- AlN (aluminum nitride) (space group No. 186), Al-site V at a c-type TSD, pure screw, b = [0001] along its own line, minimum-energy core found, single defect in a cell 10.0 Å long along the line: HSE06 on r2SCAN geometries (remark: not checked against measurements) most stable charge state (at the core, Fermi level at mid-gap) 0.00 e, most stable charge state (in the bulk, Fermi level at mid-gap) 0.00 e, transition level above the bulk valence band (+2/+1, at the core) 1.91 eV, transition level above the bulk valence band (+1/0, at the core) 2.38 eV, transition level above the bulk valence band (0/-1, at the core) 3.03 eV, transition level above the bulk valence band (-1/-2, at the core) 3.84 eV
- W interstitial in a-Al₃O₃N, ε_F = E_g/2, referenced to the VBM: HSE06 on r2SCAN geometries (remark: not checked against measurements; a learned potential made the glass; a higher charge may be more stable) most stable charge state 3 e
- one W atom inserted into an a-C:H network containing 36% hydrogen, ε_F = E_g/2, referenced to the VBM: DD-PBE0 on r2SCAN geometries (remark: not checked against measurements; the glass is a bond-switching model; no lower charge was tried; an electronic state is unsure) most stable charge state 0.00 e
- SiC (silicon carbide) (space group No. 186), sulfur on the carbon sublattice at a threading edge dislocation with b = 1/3⟨11-20⟩, 4H, Burgers vector b = 1/3⟨11-20⟩, dislocation line ∥ [0001], (11̄00) glide plane, most stable core found, one defect every 10.1 Å along the dislocation: HSE06 on r2SCAN geometries (remark: not checked against measurements) most stable charge state (at the core, Fermi level at mid-gap) 0.00 e, most stable charge state (in the bulk, Fermi level at mid-gap) 2 e, transition level above the bulk valence band (+1/0, at the core) 1.28 eV, transition level above the bulk valence band (+2/+1, in the bulk) 2.62 eV, transition level above the bulk valence band (+1/0, in the bulk) 2.75 eV